First-principles data

## CuKCsBr₄ (space group P2₁/m)
r2SCAN+U+rVV10 results
first-neighbor distance r(Cu–Br): 2.37 Å
first-neighbor distance r(K–Br): 3.26 Å
first-neighbor distance r(Cs–Br): 3.56 Å

## Pd8InGa2 (space group Immm)
r²SCAN results
Im ε_inter at ħω = 3 eV: 9.6
Im ε_inter at ħω = 5 eV: 4.9